{"formula": "thermal ALD of PtSi on Si-terminated PtSi(011) (axes b < a < c) from Pt(acac)2, then SiCl4, then H2", "case": "doses: 10 Pa for 2 s then 100 Pa for 10 s then 100 Pa for 10 s, with 5 s purges, acac: acetylacetonate", "xc": "a mean-field microkinetic model on r²SCAN+rVV10//rev-vdW-DF2 (worse than guessing on published processes)", "remark": "this model missed its lab check; the model has no sink for the precursor's carbon, so any that stays limits growth; saturation is unsure, as dense layers rebuild the surface; self-limited growth, off the film's composition, with solid SiO2 favoured; not yet steady", "net Pt deposition per ALD cycle at 400 °C [atoms/nm²]": 0.61, "net Si deposition per ALD cycle at 400 °C [atoms/nm²]": 0.00}